Simulation summary

Formula, Symmetry, Case, Functional, Result
Ca5VO6 (calcium vanadium oxide), "C2/m, monoclinic", -, r2SCAN+U and HSE06, optical dielectric constant 3.65; ionic dielectric constant 8.87; real part of the refractive index 1.91; birefringence 0.005; normal-incidence reflectance below the band gap 0.098; electronic contribution to the polarizability 17.5 Å³ per formula unit
Mg3V2O8 (magnesium vanadium oxide), "R-3m, rhombohedral", valence-band holes, HSE06 + spin-orbit coupling, thermoelectric power at 600 K and a carrier density of 1e+18 cm⁻³ 822 μV K⁻¹; thermoelectric power at 600 K and a carrier density of 1e+19 cm⁻³ 624 μV K⁻¹; thermoelectric power at 600 K and a carrier density of 1e+20 cm⁻³ 425 μV K⁻¹; thermoelectric power at 600 K and a carrier density of 1e+21 cm⁻³ 227 μV K⁻¹